Simulation summary

compound, case, theory, remark, ²H C_Q magnitude (mean of 21 sites) [MHz], minimum magnitude of the ²H quadrupolar coupling constant C_Q over 21 sites [MHz], ²H C_Q magnitude (max. of 21 sites) [MHz], 1σ width of the distribution of ²H quadrupolar coupling (C_Q) magnitudes over 21 sites [MHz], size of the quadrupole coupling C_Q of ²H (mean over the 5 sites where it's bonded to 1 Ga and 1 Zn) [MHz], size of the quadrupole coupling C_Q of ²H (mean over the 3 sites where it's bonded to 2 In) [MHz]
amorphous InGaZnO4 cooled from the melt at 3 K/ps, H on metal at an O vacancy holding one H (charge +1), LAK on r2SCAN geometries, "such values missed their lab check, which had only other elements; a learned potential made the glass; some sites include a lasting rearrangement of the glass", 0.059, 0.029, 0.103, 0.019, 0.074, 0.058